Ti2In3 (space group Fdd2)
functional: mBEEF
remark: doubtful: it includes the strain energy of another functional's geometry
formation enthalpy: -0.15 eV per atom

Rb2Sb2TeSe3 (space group P1)
functional: GGA-PBEsol
formation enthalpy: -0.60 eV per atom

LiCo2SbSe4 (space group I-42m)
functional: MACE-MPA-0 (machine-learned potential)
formation enthalpy: -0.26 eV per atom

TiNb3Co2Si4 (space group C2)
functional: r²SCAN
formation enthalpy: -0.70 eV per atom

MgHg4S3Te2 (space group R3m)
functional: r²SCAN
formation enthalpy: -0.33 eV per atom

HfNbPtS6 (space group P3m1)
functional: rev-vdW-DF2
formation enthalpy: -1.11 eV per atom

K2AgCuTe2 (space group P-6m2)
functional: AM05
formation enthalpy: -0.51 eV per atom

CsSnTe2 (space group I4/mcm)
functional: HSE
remark: doubtful: it includes the strain energy of another functional's geometry
formation enthalpy: -0.61 eV per atom

SnSiNi6Ge4 (space group P6/mmm)
functional: GGA-PBEsol
formation enthalpy: -0.28 eV per atom

Nb5Te2 (space group I4/mmm)
functional: optB88-vdW
remark: doubtful: it includes the strain energy of another functional's geometry
formation enthalpy: -0.20 eV per atom

Mn2NiGe (space group P4/mmm)
functional: r²SCAN
remark: doubtful
formation enthalpy: -0.21 eV per atom

SrAg3Ga2 (space group P6/mmm)
functional: r²SCAN
formation enthalpy: -0.24 eV per atom

Hg3Zn2Se5 (space group Cm)
functional: PET-OMat-S (machine-learned potential)
formation enthalpy: -0.39 eV per atom

KBiSSe (space group R3m), R3m order with 50% unlike pairs
functional: HSE
formation enthalpy: -0.83 eV per atom

La2Ir3CuGa4 (space group P-4m2)
functional: optPBE-vdW
formation enthalpy: -0.66 eV per atom

LiS (space group P6_3/mmc)
functional: HSE
remark: doubtful: it includes the strain energy of another functional's geometry
formation enthalpy: -1.01 eV per atom

CuGe2SSe2 (space group P3m1)
functional: WC
remark: doubtful: it includes the strain energy of another functional's geometry
formation enthalpy: -0.22 eV per atom

Lu3ZrAs4 (space group Cmmm)
functional: HSE
formation enthalpy: -1.59 eV per atom

YSc2Al2N5 (space group I4/mmm)
functional: LDA
remark: doubtful: it includes the strain energy of another functional's geometry
formation enthalpy: -1.95 eV per atom

LaPtGeSi (space group Cmcm)
functional: optB86b-vdW
formation enthalpy: -1.05 eV per atom

Hf3Pt (space group Pm-3n)
functional: PET-OMat-S (machine-learned potential)
formation enthalpy: -0.52 eV per atom

C9H7N3OTe (space group P-1)
functional: r2SCAN+D3(BJ)
formation enthalpy: -0.08 eV per atom

Mg2ZrVN4 (space group P2/m)
functional: SevenNet-0 (machine-learned potential)
formation enthalpy: -1.13 eV per atom

Ag2CdSnSSe3 (space group Amm2)
functional: MS0
remark: doubtful: it includes the strain energy of another functional's geometry
formation enthalpy: -0.27 eV per atom